Calculated properties

According to DFT (r2SCAN), Na12V4O17 [P1] has an E_f of -2.2 eV per atom.
At the DFT (r2SCAN) level, Nb2YO6 [Pmc2_1] shows an E_f of -3.2 eV per atom.
At the DFT (r2SCAN) level, SnNiEr [P6_3mc] shows an E_f of -0.7 eV per atom.
At the r2SCANh level, Ni2Ba2Li4K3CsAs4S4 [Pmmn] shows an E_f of -1.2 eV per atom.
According to r2SCAN+rVV10, ScBiO4 [Pca2_1] has an E_f of -2.2 eV per atom.
According to hybrid DFT (HSE06), corundum-type diindium trioxide [R-3c] has an E_f of -1.6 eV per atom. Measurements on In2O3 (R-3c) find a formation enthalpy of -925.92 kJ/mol, or -1.9193 eV/atom (α, 298 K).
According to DFT (r2SCAN), NiCo5La2BaSi6 [I-4m2] has an E_f of -0.6 eV per atom.
At the DFT (r2SCAN) level, TcTi8Ca7O24 [Pm] shows an E_f of -3.3 eV per atom.
At the DFT (r2SCAN) level, dysprosium oxide fluoride [P4/nmm] shows an E_f of -4.2 eV per atom.
At the r2SCAN+rVV10 level, NH4CdCl3-type rubidium tin triiodide shows an E_f of -1.0 eV per atom.
At the r2SCAN+rVV10 level, InBrCl2 [Fddd] shows an E_f of -1.3 eV per atom.
According to hybrid DFT (HSE06), Ac2FeAlO6 [Fm-3m] has an E_f of -3.1 eV per atom.
At the r2SCAN+rVV10 level, In2Ag2TeSe3 [C2] shows an E_f of -0.4 eV per atom.
At the r2SCANh level, PbCdTeO6 [P312] shows an E_f of -1.1 eV per atom.
At the r2SCAN+rVV10 level, Mo3CaS4 [P-1] shows an E_f of -1.2 eV per atom.
According to DFT (r2SCAN), Y2Hf2CuTe2 [I4/mmm] has an E_f of -0.8 eV per atom.